Simulation summary

monoclinic Ge₂HfO₈Zr (Pm)
functional: r2SCAN
density: 6.617 g/cm³
mean distance to the nearest neighbour: 1.836 Å
lattice constant a: 5.495 Å
lattice constant b: 3.645 Å
lattice constant c: 6.927 Å
β of the conventional cell: 100.9 °